Calculated properties

When the sodium lutetium oxide NaLuO2 in P6_3/mmc, no. 194 is calculated with r2SCAN, the calculated band gap is 4.1 eV.